Calculations on the point defect V_Ge^{0} in Ge3Si3N8 (space group P-6, No. 174) (28-atom host supercell) with HSEsol yield a calculated ε(lowest unoccupied) − ε(highest occupied) of 0.850 eV and a largest atomic spin magnetic moment of 0.634 Bohr magnetons.
With revPBE+D3(BJ), we obtain for the point defect Zn_Ga (site 2 of 5) in InGa5As6 (space group P3m1, No. 156) (substitution level 1/20) a calculated ε(lowest unoccupied) − ε(highest occupied) of 0.000 eV.
Calculations on the point defect P_S in Cu2S (space group Cmcm, No. 63) (substitution level 1/8) with LDA yield a calculated ε(lowest unoccupied) − ε(highest occupied) of 0.000 eV.
With PBEsol, we obtain for a neutral Ge-on-Sn antisite in SnSiGe2 (space group P-4m2) (32-atom cell) a calculated ε(lowest unoccupied) − ε(highest occupied) of 0.000 eV.
Calculations on the point defect Vac_O^{0} (2-fold site) in thortveitite-type Mn2V2O7 (33-atom host supercell) with PBE yield a calculated ε(lowest unoccupied) − ε(highest occupied) of 0.000 eV.
With PBE+D3(BJ), we obtain for Ge substituting for In (site 1 of 3) in In3GaSe3S (space group P3m1) (under +3% of biaxial strain in the (0001) plane (on the ordered crystal's own axes), 1 in 12) a calculated ε(lowest unoccupied) − ε(highest occupied) of 0.000 eV.
With r2SCAN0, we obtain for a neutral Al vacancy (site 1 of 4) in ZnAl6SiN8 (space group Pm) (32-atom cell) a calculated ε(lowest unoccupied) − ε(highest occupied) of 2.232 eV, a net spin magnetic moment per cell of 3 Bohr magnetons and a largest atomic spin magnetic moment of 0.607 Bohr magnetons.
Calculations on the point defect O_N (site 3 of 5) in Ga6N5P (space group Cm, No. 8) (substitution level 1/10) with r2SCAN+D3(BJ) yield a calculated ε(lowest unoccupied) − ε(highest occupied) of 0.000 eV.